First-principles data

Compound; Space group; Functional; Shear modulus G [GPa]; Modulus of elasticity in tension [GPa]; Transverse contraction ratio; Calculated density [g/cm3]; Modulus of hydrostatic compression [GPa]; Universal anisotropy index (5G_V/G_R + K_V/K_R − 6); expt.
CrTiSe4; P2/m; r²SCAN+rVV10; 22.2; 56.6; 0.28; 5.45; 37.6; 2.0; -
Zr3AuS; Cmcm; r2SCAN; 44.8; 121; 0.35; 8.28; 133; 1.1; -
BaNiIn2; Cmcm; r2SCAN; 24.5; 62.7; 0.28; 6.82; 44.6; 0.72; -
Mo5Mn5Si6; Amm2; r2SCAN; 111; 279; 0.25; 7.27; 186; 0.26; -
Ba4Ag2In; R-3m; r2SCAN; 10.9; 27.4; 0.26; 5.15; 18.7; 0.22; -
Sc4Ga3Si; Pmm2; r2SCAN; 57.2; 141; 0.23; 4.45; 88.5; 0.56; -
LaMgNiAl; Cmc21; r2SCAN; 39.8; 99.8; 0.25; 5.07; 67.4; 0.37; -
La6Ru2Ag; C2/m; r2SCAN; 18.4; 48.3; 0.31; 7.49; 42.5; 0.82; -
α-ferrous sulfate; -; r²SCAN+U; 41.0; 104; 0.26; 3.61; 67.5; 0.64; density 3.65 g/cm³ (α, CrVO4 type, powder, X-ray density)
Zr4O5N2; P1; r2SCAN; 114; 292; 0.28; 5.97; 225; 0.31; -
Cu2MnSnTeSe3; Cm; r²SCAN+rVV10; 20.6; 55.3; 0.35; 5.61; 59.9; 0.95; -
CaInSb; Cmcm; r²SCAN+rVV10; 27.6; 68.4; 0.24; 4.99; 43.8; 0.11; -